DFT results

## Ni4 Pt1 Rh3 (C222, orthorhombic)
r2SCAN results
formation energy: -0.01 eV/atom

## AcMnSiF (P4/nmm)
r2SCAN results
formation energy: -1.91 eV/atom

## Ni2Fe3F10 (C2/m)
r²SCAN+U results
magnetic moment: 0.53 μB/atom

## As1 Mn1 Ru1 (P4/nmm, tetragonal)
r2SCAN results
density: 8.05 g/cm³
cohesive energy: 4.48 eV/atom
states at Fermi level: 0.443 per eV per atom

## La2 N1 S1 (P6_3/mmc, hexagonal)
r²SCAN+rVV10 results
volume: 21.8 Å³/atom

## Co1 Np1 Te1 (F-43m, cubic)
r²SCAN+rVV10 results
density: 11.24 g/cm³
energy above competing phases: 304 meV/atom
cohesive energy: 4.67 eV/atom

## Al1 Ba1 Ga1 Se4 (I-4, tetragonal)
HSE06 results
calculated least direct gap: 3.70 eV
density: 4.32 g/cm³
energy above competing phases: 60 meV/atom

## Np1 O12 Sc6 (R-3, rhombohedral)
r2SCAN results
formation energy: -3.69 eV/atom

## Ni1 O1 (P6_3/mmc, hexagonal)
HSE06 results
magnetic moment: 0.00 μB/atom

## Y2RhTl8 (P4/mmm)
r2SCAN results
volume: 25.4 Å³/atom

## F6 U1 V1 (Fm-3m, cubic)
r²SCAN+U results
density: 4.35 g/cm³

## Ac1 Cl6 La1 (P-6, hexagonal)
G₀W₀@r²SCAN, before the exciton results
calculated band gap by G0W0, before the exciton: 7.83 eV